* Te2BrCl (space group C2/m, no. 12): DFT-r2SCAN conduction-band effective mass 0.35 m_0
* Cs2PdI2Cl4 (space group I4/mmm, no. 139): DFT-r2SCAN conduction-band effective mass 0.25 m_0
* CdZnO2 (space group I-42d, no. 122): DFT-r2SCAN conduction-band effective mass 0.11 m_0
* NaMn2AuP2 (space group I4mm, no. 107): DFT-r2SCAN conduction-band effective mass 0.95 m_0